compound  case  functional  remark  result
substitutional F at the Ni site 4.2 Å below the Al/Ni-terminated NiAl(110) surface  -  BEEF-vdW on rescaled rev-vdW-DF2 geometries  the same calculation in rev-vdW-DF2 missed its lab check on pure metals  substitutional defect formation energy E<sub>f</sub> (F source: gaseous HF − ½ H<sub>2</sub>, Ni sink: ferromagnetic solid Ni) 1.88 eV
substitutional Mo at the Cu site 1.0 Å below the Al-terminated θ-CuAl<sub>2</sub>(001) surface  -  rev-vdW-DF2  this method missed its lab check on pure metals  Mo_Cu defect formation energy with chemical potentials from solid Mo and solid Cu 0.72 eV; ΔE<sub>seg</sub> (this site minus the equivalent site at 3.5 Å depth) -0.71 eV
single substitutional Al impurity in the surface plane of Nb(110)  -  BEEF-vdW on rescaled rev-vdW-DF2 geometries  the same calculation in rev-vdW-DF2 missed its lab check on pure metals  Al_Nb defect formation energy with chemical potentials from solid Al and solid Nb -0.94 eV; ΔE<sub>seg</sub> (this site minus the equivalent site at 4.6 Å depth) -0.24 eV
single Hf dopant replacing a host atom 4.4 Å under the W(110) surface  -  r2SCAN+rVV10 on rescaled rev-vdW-DF2 geometries  the same calculation in rev-vdW-DF2 missed its lab check on pure metals  Hf_W defect formation energy with chemical potentials from solid Hf and solid W -0.29 eV
Ag in place of one Rh atom 2.2 Å below the stepped Rh(211) surface  -  BEEF-vdW on rescaled rev-vdW-DF2 geometries  the same calculation in rev-vdW-DF2 missed its lab check on pure metals  Ag_Rh defect formation energy with chemical potentials from solid Ag and solid Rh 0.97 eV; ΔE<sub>seg</sub> (this site minus the equivalent site at 4.5 Å depth) -0.18 eV
Br in place of one Si atom in the top plane of the Mo/Si-terminated tetragonal MoSi2(110) surface  Br shifts off the site during geometry optimization  r2SCAN+rVV10 on rescaled rev-vdW-DF2 geometries  the same calculation in rev-vdW-DF2 missed its lab check on pure metals  substitution energy of Br for Si (Br referenced to gas-phase HBr minus ½ H<sub>2</sub>, Si to solid Si) -0.66 eV; ΔE<sub>seg</sub> (this site minus the equivalent site at 4.5 Å depth) -5.11 eV
Cu atom occupying an Ta site in amorphous Ta<sub>39</sub>Al<sub>14</sub>N<sub>47</sub>  average over sites  DFT-r2SCAN  not checked against measurements; a learned potential made the glass  substitutional energy with respect to bulk copper and bulk tantalum 1.76 eV
Hf_Mo defect 4.1 Å beneath the Si-terminated (110) surface of Mo<sub>3</sub>Si  -  RPBE on rescaled rev-vdW-DF2 geometries  the same calculation in rev-vdW-DF2 missed its lab check on pure metals  Hf_Mo defect formation energy with chemical potentials from solid Hf and solid Mo -0.04 eV
B atom occupying an Ta site in amorphous Ta<sub>50</sub>Si<sub>20</sub>N<sub>30</sub>  average over sites  RPBE on r2SCAN geometries  not checked against measurements; a learned potential made the glass  substitutional energy with respect to bulk boron and bulk tantalum 1.74 eV
Hf_Si in δ-Ni<sub>2</sub>Si(100) (Ni termination, depth 3.5 Å)  c > a > b cell setting  r2SCAN+rVV10 on rescaled rev-vdW-DF2 geometries  the same calculation in rev-vdW-DF2 missed its lab check on pure metals; the clean slab may be magnetic; metastable, as a structure with a displaced host atom lies lower  Hf_Si defect formation energy with chemical potentials from solid Hf and solid Si 1.17 eV
substitutional Hf at the Si site 0.3 Å below the Ni/Si-terminated NiSi(111) surface  c > a > b cell setting  RPBE on rescaled rev-vdW-DF2 geometries  the same calculation in rev-vdW-DF2 missed its lab check on pure metals  Hf_Si defect formation energy with chemical potentials from solid Hf and solid Si -0.25 eV; ΔE<sub>seg</sub> (this site minus the equivalent site at 4.9 Å depth) -0.74 eV
single P dopant replacing a host atom 4.2 Å under the Ru(0001) surface  -  rev-vdW-DF2  this method missed its lab check on pure metals  ΔE for host + PH<sub>3</sub>(g) → host with P in place of one Ru + 3/2 H<sub>2</sub>(g) + Ru(s) 0.27 eV
substitutional Sn on one Al site 1.1 Å below the Al-terminated Al<sub>3</sub>Ta(110) surface  -  RPBE on rescaled rev-vdW-DF2 geometries  the same calculation in rev-vdW-DF2 missed its lab check on pure metals  substitutional energy of Sn at the Al site (reference states: crystalline α-Sn and Al) 0.78 eV; ΔE<sub>seg</sub> (this site minus the equivalent site at 4.0 Å depth) -0.68 eV
Ge_Zr defect 4.3 Å beneath the Si-terminated (021) surface of ZrSi<sub>2</sub>  axes c < a < b  rev-vdW-DF2  this method missed its lab check on pure metals  Ge_Zr defect formation energy with chemical potentials from solid Ge and solid Zr 4.62 eV
Hf substituting for one Ru atom at a depth of 0.2 Å in Ru/Si-terminated RuSi(110) (CsCl structure)  -  rev-vdW-DF2  this method missed its lab check on pure metals  Hf_Ru defect formation energy with chemical potentials from solid Hf and solid Ru -0.22 eV; ΔE<sub>seg</sub> (this site minus the equivalent site at 4.2 Å depth) -1.79 eV
P in place of one Mo atom 3.0 Å below the Mo(100) surface  -  r2SCAN+rVV10 on rescaled rev-vdW-DF2 geometries  the same calculation in rev-vdW-DF2 missed its lab check on pure metals  ΔE for host + PH<sub>3</sub>(g) → host with P in place of one Mo + 3/2 H<sub>2</sub>(g) + Mo(s) -0.17 eV; ΔE<sub>seg</sub> (this site minus the equivalent site at 4.6 Å depth) -0.51 eV
Ga in place of one Cu atom 2.5 Å below the Cu(110) surface  -  rev-vdW-DF2  this method missed its lab check on pure metals  ΔE for host + GaH<sub>3</sub>(g) → host with Ga in place of one Cu + 3/2 H<sub>2</sub>(g) + Cu(s) -1.84 eV; ΔE<sub>seg</sub> (this site minus the equivalent site at 3.7 Å depth) -0.01 eV
Mo on Ti's site in amorphous Ti47N33O20  mean over sites  DFT-r2SCAN  not checked against measurements; a learned potential made the glass  substitutional energy with respect to bulk molybdenum and bulk titanium 2.53 eV
Pd in place of one Al atom 5.8 Å below the Al-terminated RuAl(100) surface  -  rev-vdW-DF2  this method missed its lab check on pure metals  Pd_Al defect formation energy with chemical potentials from solid Pd and solid Al 2.25 eV
substitutional S at a top-layer Al site of the Al/Co-terminated CoAl(110) surface  -  rev-vdW-DF2  this method missed its lab check on pure metals  substitution energy of S for Al (S referenced to gas-phase H<sub>2</sub>S minus H<sub>2</sub>, Al to solid Al) 0.10 eV; ΔE<sub>seg</sub> (this site minus the equivalent site at 4.1 Å depth) -2.07 eV
Zn in place of one Ni atom 3.8 Å below the Si-terminated NiSi2(111) surface  -  BEEF-vdW on rescaled rev-vdW-DF2 geometries  the same calculation in rev-vdW-DF2 missed its lab check on pure metals  incorporation energy of Zn in place of Ni with respect to crystalline Zn and ferromagnetic crystalline Ni 2.98 eV
substitutional Pt on one Si site 4.1 Å below the Si-terminated NbSi<sub>2</sub>(10-12) surface  -  RPBE on rescaled rev-vdW-DF2 geometries  the same calculation in rev-vdW-DF2 missed its lab check on pure metals  Pt_Si defect formation energy with chemical potentials from solid Pt and solid Si 1.07 eV
Cu in place of one Co atom in the top plane of the Co/Si-terminated CoSi2(110) surface  -  r2SCAN+rVV10 on rescaled rev-vdW-DF2 geometries  the same calculation in rev-vdW-DF2 missed its lab check on pure metals  incorporation energy of Cu in place of Co with respect to crystalline Cu and ferromagnetic crystalline Co 0.45 eV; ΔE<sub>seg</sub> (this site minus the equivalent site at 3.8 Å depth) -0.79 eV
substitutional O on one Si site 4.2 Å below the Si-terminated TaSi<sub>2</sub>(10-12) surface  O shifts off the site during geometry optimization  RPBE on rescaled rev-vdW-DF2 geometries  the same calculation in rev-vdW-DF2 missed its lab check on pure metals  substitution energy of O for Si (O referenced to gas-phase H<sub>2</sub>O minus H<sub>2</sub>, Si to solid Si) 3.04 eV
Zn in place of one Pd atom 1.9 Å below the Pd(100) surface  -  rev-vdW-DF2  this method missed its lab check on pure metals  Zn_Pd defect formation energy with chemical potentials from solid Zn and solid Pd -1.53 eV; ΔE<sub>seg</sub> (this site minus the equivalent site at 3.9 Å depth) -0.05 eV
Al in place of one Rh atom 4.3 Å below the Al/Rh-terminated RhAl(110) surface  -  rev-vdW-DF2  this method missed its lab check on pure metals; run without spin, though it may be magnetic  Al_Rh defect formation energy with chemical potentials from solid Al and solid Rh 2.64 eV
Rh in place of one Sc atom 0.2 Å below the Al/Sc-terminated Al3Sc(111) surface  -  RPBE on rescaled rev-vdW-DF2 geometries  the same calculation in rev-vdW-DF2 missed its lab check on pure metals  Rh_Sc defect formation energy with chemical potentials from solid Rh and solid Sc 0.09 eV; ΔE<sub>seg</sub> (this site minus the equivalent site at 4.9 Å depth) -0.71 eV
P atom occupying an Ta site in amorphous Ta<sub>36</sub>Si<sub>14</sub>N<sub>50</sub>  average over sites  PBEsol on r2SCAN geometries  not checked against measurements; a learned potential made the glass; only 1 site gave a value  substitutional energy with respect to bulk phosphorus and bulk tantalum 1.75 eV
Cu atom occupying an Ta site in amorphous TaN  average over sites  RPBE on r2SCAN geometries  not checked against measurements; a learned potential made the glass  substitutional energy with respect to bulk copper and bulk tantalum 1.99 eV
single In dopant replacing a host atom 4.7 Å under the Al(111) surface  -  rev-vdW-DF2  this method missed its lab check on pure metals  ΔE for host + InH<sub>3</sub>(g) → host with In in place of one Al + 3/2 H<sub>2</sub>(g) + Al(s) -1.41 eV
N in place of one Ni atom in the top plane of the ferromagnetic Ni(111) surface  N shifts off the site during geometry optimization  BEEF-vdW on rescaled rev-vdW-DF2 geometries  the same calculation in rev-vdW-DF2 missed its lab check on pure metals; metastable, as the impurity lies lower away from the site  incorporation energy of N in place of Ni (N supplied by gaseous NH<sub>3</sub> minus 3/2 H<sub>2</sub>, removed atom added to the ferromagnetic Ni crystal) 2.00 eV; ΔE<sub>seg</sub> (this site minus the equivalent site at 4.0 Å depth) -0.87 eV
W in place of one Ti atom 0.2 Å below the TiN(100) surface  -  r2SCAN+rVV10 on rescaled rev-vdW-DF2 geometries  the same calculation in rev-vdW-DF2 missed its lab check on pure metals  W_Ti defect formation energy with chemical potentials from solid W and solid Ti 3.69 eV; ΔE<sub>seg</sub> (this site minus the equivalent site at 4.2 Å depth) -0.24 eV